Simulation summary

According to r2SCAN meta-GGA, an O atom (bonded to 3 In; 4.00 Å from the defect) at interstitial H (charge -1; as a hydroxyl; nearest metals Zn at 2.5 Å, Zn at 2.5 Å, In at 2.6 Å, In at 2.9 Å and In at 3.0 Å) in amorphous In-Ga-Zn oxide (In:Ga:Zn = 4:2:3) (remark: such values missed their lab check; a learned potential made the glass; it may ionize in a larger cell; metals trap two of the electrons, and in HSE06 such forms are almost never as stable as charge +1) has a quadrupole coupling C_Q of ¹⁷O of 5.29 MHz and a field-gradient asymmetry η of 0.04.
At the HSE06 on r2SCAN geometries level, an O atom (bonded to 3 In; 2.66 Å from the defect) at interstitial H (charge +1; as a hydroxyl; nearest metals Zn at 2.6 Å, In at 2.7 Å, Zn at 2.8 Å, In at 2.9 Å and In at 3.2 Å) in amorphous indium-zinc oxide (5:1 In:Zn) (remark: such values missed their lab check; a learned potential made the glass) shows a quadrupole coupling C_Q of ¹⁷O of 3.69 MHz.
At the r2SCAN meta-GGA level, an O atom (bonded to 2 In and 1 Ga; 3.94 Å from the defect) at an O vacancy (charge +2; the missing O was bonded to 1 In and 2 Ga; nearest metals Ga at 2.2 Å, In at 2.6 Å, Ga at 3.0 Å, Zn at 3.4 Å and In at 3.5 Å) in amorphous In-Ga-Zn oxide (In:Ga:Zn = 1:3:2) (remark: such values missed their lab check; a learned potential made the glass; includes a lasting rearrangement of the glass) shows a quadrupole coupling C_Q of ¹⁷O of 5.61 MHz and a field-gradient asymmetry η of 0.36.
At the HSE06 on r2SCAN geometries level, an O atom (bonded to 1 In, 1 Ga and 1 Zn; 3.66 Å from the defect) at an O vacancy (charge +2; the missing O was bonded to 1 In, 1 Ga and 1 Zn; nearest metals Ga at 1.8 Å, Zn at 1.8 Å, In at 2.2 Å, Zn at 2.8 Å and Zn at 3.3 Å) in low-density amorphous InGaZnO4 (5.53 g/cm³) (remark: such values missed their lab check; a learned potential made the glass; the sign means little, as η is near 1) shows a quadrupole coupling C_Q of ¹⁷O of 3.79 MHz.
At the LAK on r2SCAN geometries level, an O atom (bonded to 4 In; 3.58 Å from the defect) at an O vacancy holding one H (charge +1; as H on metal; the missing O was bonded to 2 In and 2 Zn; nearest metals Zn at 2.0 Å, In at 2.1 Å, In at 2.4 Å, Zn at 2.6 Å and Zn at 3.1 Å) in amorphous In-Ga-Zn-O (In:Ga:Zn = 3:1:1) (remark: such values missed their lab check; a learned potential made the glass) shows a quadrupole coupling C_Q of ¹⁷O of 1.69 MHz.
According to r2SCAN meta-GGA, an O atom (bonded to 1 In and 2 Ga; 3.95 Å from the defect) at interstitial H (charge -1; as H on metal; nearest metals In at 1.9 Å, In at 1.9 Å, Ga at 2.7 Å, Ga at 2.8 Å and Ga at 3.3 Å) in amorphous indium-gallium oxide (1:2 In:Ga) (remark: such values missed their lab check; a learned potential made the glass; usually not the lowest form at this charge) has a quadrupole coupling C_Q of ¹⁷O of 4.23 MHz and a field-gradient asymmetry η of 0.76.
According to LAK on r2SCAN geometries, an O atom (bonded to 1 In, 1 Ga and 1 Zn; to 1 In, 1 Ga and 2 Zn without the defect; 3.40 Å from the defect) at an O vacancy holding one H (charge -1; as H on metal; the missing O was bonded to 1 In and 2 Ga; nearest metals In at 1.6 Å, Ga at 1.7 Å, Ga at 2.0 Å, Zn at 3.4 Å and In at 3.8 Å) in amorphous In-Ga-Zn-O (In:Ga:Zn = 1:2:1) (remark: such values missed their lab check; a learned potential made the glass; metals trap two of the electrons, and in HSE06 such forms are almost never as stable as charge +1) has a quadrupole coupling C_Q of ¹⁷O of 4.13 MHz.
According to HSE06 on r2SCAN geometries, an O atom (bonded to 1 In and 2 Zn; 2.75 Å from the defect) at interstitial H (charge -1; as H on metal; nearest metals In at 1.8 Å, Zn at 2.0 Å, In at 2.8 Å, In at 2.9 Å and Ga at 2.9 Å) in amorphous In-Ga-Zn-O (In:Ga:Zn = 2:1:1) (remark: such values missed their lab check; a learned potential made the glass; usually not the lowest form at this charge) has a quadrupole coupling C_Q of ¹⁷O of 3.12 MHz.
At the HSE06 on r2SCAN geometries level, an O atom (bonded to 1 In, 1 Ga and 2 Zn; to 1 In, 1 Ga and 1 Zn without the defect; 3.98 Å from the defect) at interstitial H (charge -1; as a hydroxyl; nearest metals Zn at 2.3 Å, Zn at 2.4 Å, In at 2.5 Å, Zn at 2.8 Å and Zn at 3.1 Å) in amorphous In-Ga-Zn-O (In:Ga:Zn = 1:1:2) (remark: such values missed their lab check; a learned potential made the glass; metals trap two of the electrons, and in HSE06 such forms are almost never as stable as charge +1) shows a quadrupole coupling C_Q of ¹⁷O of 2.45 MHz.
At the HSE06 on r2SCAN geometries level, an O atom (bonded to 1 Ga and 3 Zn; 2.82 Å from the defect) at an O vacancy (charge 0; the missing O was bonded to 1 Ga and 2 Zn; nearest metals Zn at 1.4 Å, Ga at 1.5 Å, Zn at 2.2 Å, Ga at 3.2 Å and Ga at 3.5 Å) in amorphous gallium-zinc oxide (1:2 Ga:Zn) (remark: such values missed their lab check; a learned potential made the glass) shows a quadrupole coupling C_Q of ¹⁷O of -2.23 MHz.
At the LAK on r2SCAN geometries level, an O atom (bonded to 2 In and 1 Ga; 3.94 Å from the defect) at interstitial H (charge -1; as H on metal; nearest metals Zn at 1.7 Å, Ga at 1.7 Å, Zn at 2.8 Å, Zn at 2.9 Å and Ga at 3.1 Å) in amorphous In-Ga-Zn-O (In:Ga:Zn = 5:1:3) (remark: such values missed their lab check; a learned potential made the glass; usually not the lowest form at this charge; includes a lasting rearrangement of the glass) shows a quadrupole coupling C_Q of ¹⁷O of 5.40 MHz.
According to HSE06 on r2SCAN geometries, an O atom (bonded to 3 In and 1 Zn at 2.01 to 2.23 Å) in amorphous In-Zn oxide (In:Zn = 2:1) (defect-free, quenched sample 1) (remark: such values missed their lab check; a learned potential made the glass) has a quadrupole coupling C_Q of ¹⁷O of -2.95 MHz.
According to LAK on r2SCAN geometries, an O atom (bonded to 1 In, 1 Ga and 1 Zn at 1.83 to 2.10 Å) in amorphous In-Ga-Zn oxide (In:Ga:Zn = 4:1:1) (defect-free, quenched sample 3) (remark: such values missed their lab check; a learned potential made the glass) has a quadrupole coupling C_Q of ¹⁷O of 4.45 MHz.
According to HSE06 on r2SCAN geometries, an O atom (bonded to 2 In and 1 Zn; 2.76 Å from the defect) at an O vacancy (charge 0; the missing O was bonded to 2 In and 1 Zn; nearest metals In at 1.7 Å, In at 1.9 Å, Zn at 2.1 Å, In at 3.4 Å and In at 3.5 Å) in amorphous In-Ga-Zn-O (In:Ga:Zn = 10:1:1) (remark: such values missed their lab check; a learned potential made the glass; it may ionize in a larger cell) has a quadrupole coupling C_Q of ¹⁷O of 5.00 MHz.
At the HSE06 on r2SCAN geometries level, an O atom (bonded to 3 In and 1 Ga; to 2 In and 1 Ga without the defect; 3.52 Å from the defect) at interstitial H (charge -1; as a hydroxyl; nearest metals In at 2.7 Å, In at 2.7 Å, In at 2.7 Å, Ga at 2.8 Å and In at 3.2 Å) in amorphous indium-gallium oxide (3:1 In:Ga) (remark: such values missed their lab check; a learned potential made the glass; metals trap two of the electrons, and in HSE06 such forms are almost never as stable as charge +1; includes a lasting rearrangement of the glass) shows a quadrupole coupling C_Q of ¹⁷O of -4.21 MHz.
According to LAK on r2SCAN geometries, an O atom (bonded to 2 In and 1 Zn; to 3 In without the defect; 3.84 Å from the defect) at interstitial H (charge +1; as a hydroxyl; nearest metals Zn at 2.3 Å, Zn at 2.4 Å, In at 2.6 Å, In at 2.6 Å and In at 2.8 Å) in amorphous In-Ga-Zn oxide (In:Ga:Zn = 3:1:2) (remark: such values missed their lab check; a learned potential made the glass) has a quadrupole coupling C_Q of ¹⁷O of 4.08 MHz.
According to HSE06 on r2SCAN geometries, an O atom (bonded to 2 In and 2 Zn at 1.92 to 2.13 Å) in amorphous indium-zinc oxide (1:1 In:Zn) (pristine structure from quench run 2) (remark: such values missed their lab check; a learned potential made the glass) has a quadrupole coupling C_Q of ¹⁷O of 1.60 MHz.
According to LAK on r2SCAN geometries, an O atom (of a hydroxyl; neighbours Zn at 1.97 Å (which has 4 O), Zn at 2.07 Å (4 O), Zn at 2.15 Å (4 O); H at 1.006 Å; 1.01 Å from the defect) at interstitial H (charge +1; as a hydroxyl; nearest metals Zn at 2.4 Å, Zn at 2.5 Å, Zn at 2.6 Å, In at 2.7 Å and Zn at 2.8 Å) in amorphous indium-zinc oxide (1:3 In:Zn) (remark: such values missed their lab check; a learned potential made the glass; includes a lasting rearrangement of the glass) has a quadrupole coupling C_Q of ¹⁷O of -4.47 MHz and a field-gradient asymmetry η of 0.35.
According to r2SCAN meta-GGA, an O atom (bonded to 1 In and 3 Zn; 3.11 Å from the defect) at an O vacancy holding one H (charge +1; as H on metal; the missing O was bonded to 1 In and 3 Zn; nearest metals Zn at 1.9 Å, Zn at 2.0 Å, In at 2.4 Å, Zn at 2.8 Å and Zn at 3.1 Å) in amorphous indium-zinc oxide (1:5 In:Zn) (remark: such values missed their lab check; a learned potential made the glass; the sign means little, as η is near 1) has a quadrupole coupling C_Q of ¹⁷O of -3.60 MHz and a field-gradient asymmetry η of 0.95.
At the HSE06 on r2SCAN geometries level, an O atom (bonded to 4 In at 2.08 to 2.36 Å) in In2O3 in the amorphous state (pristine structure from quench run 2) (remark: such values missed their lab check; a learned potential made the glass) shows a quadrupole coupling C_Q of ¹⁷O of 2.66 MHz.
At the r2SCAN meta-GGA level, an O atom (neighbours Zn at 1.97 Å (which has 4 O), Zn at 2.00 Å (4 O), In at 2.03 Å (5 O); 2.81 Å from the defect) at an O vacancy (charge 0; the missing O was bonded to 1 In, 2 Ga and 1 Zn; nearest metals Ga at 1.6 Å, Ga at 1.7 Å, Zn at 1.8 Å, In at 2.8 Å and Ga at 3.2 Å) in amorphous In-Ga-Zn-O (In:Ga:Zn = 1:3:6) (remark: such values missed their lab check; a learned potential made the glass) shows a quadrupole coupling C_Q of ¹⁷O of 5.40 MHz and a field-gradient asymmetry η of 0.28.
At the LAK on r2SCAN geometries level, an O atom (bonded to 1 In, 1 Ga and 1 Zn at 1.85 to 2.02 Å) in amorphous In-Ga-Zn-O (In:Ga:Zn = 2:2:1) (pristine structure from quench run 1) (remark: such values missed their lab check; a learned potential made the glass) shows a quadrupole coupling C_Q of ¹⁷O of 5.44 MHz.
According to HSE06 on r2SCAN geometries, an O atom (bonded to 3 Ga at 1.85 to 1.93 Å) in amorphous gallium-zinc oxide (2:1 Ga:Zn) (pristine structure from quench run 2) (remark: such values missed their lab check; a learned potential made the glass) has a quadrupole coupling C_Q of ¹⁷O of 6.49 MHz.
According to HSE06 on r2SCAN geometries, an O atom (bonded to 2 In and 1 Ga; 3.59 Å from the defect) at an O vacancy (charge 0; the missing O was bonded to 4 In; nearest metals In at 1.5 Å, In at 2.1 Å, In at 2.2 Å, In at 2.6 Å and Zn at 3.7 Å) in amorphous In-Ga-Zn-O (In:Ga:Zn = 5:1:6) (remark: such values missed their lab check; a learned potential made the glass) has a quadrupole coupling C_Q of ¹⁷O of 3.57 MHz.
According to HSE06 on r2SCAN geometries, an O atom (bonded to 3 Ga; 3.14 Å from the defect) at an O vacancy holding two H (charge 0; as two H on metals; the missing O was bonded to 3 Ga; nearest metals Ga at 1.8 Å, Ga at 1.8 Å, Ga at 2.5 Å, Ga at 3.1 Å and Ga at 3.5 Å) in Ga2O3 in the amorphous state (remark: such values missed their lab check; a learned potential made the glass) has a quadrupole coupling C_Q of ¹⁷O of 6.25 MHz.
At the LAK on r2SCAN geometries level, an O atom (bonded to 1 Ga and 2 Zn; to 1 Ga and 3 Zn without the defect; 3.04 Å from the defect) at interstitial H (charge -1; as H on metal; nearest metals Zn at 1.7 Å, Zn at 2.0 Å, Zn at 2.2 Å, Zn at 3.0 Å and Ga at 3.2 Å) in amorphous gallium-zinc oxide (1:5 Ga:Zn) (remark: such values missed their lab check; a learned potential made the glass; usually not the lowest form at this charge) shows a quadrupole coupling C_Q of ¹⁷O of 2.80 MHz.
At the HSE06 on r2SCAN geometries level, an O atom (bonded to 1 In and 2 Ga at 1.84 to 2.18 Å) in amorphous In-Ga oxide (In:Ga = 2:1) (defect-free, quenched sample 1) (remark: such values missed their lab check; a learned potential made the glass) shows a quadrupole coupling C_Q of ¹⁷O of 4.07 MHz.
According to LAK on r2SCAN geometries, an O atom (bonded to 2 In and 1 Ga; 3.52 Å from the defect) at an O vacancy holding one H (charge -1; as H on metal; the missing O was bonded to 3 In; nearest metals In at 1.7 Å, In at 1.9 Å, In at 2.4 Å, Ga at 3.4 Å and In at 3.4 Å) in amorphous indium-gallium oxide (1:1 In:Ga) (remark: such values missed their lab check; a learned potential made the glass; metals trap two of the electrons, and in HSE06 such forms are almost never as stable as charge +1) has a quadrupole coupling C_Q of ¹⁷O of 4.10 MHz.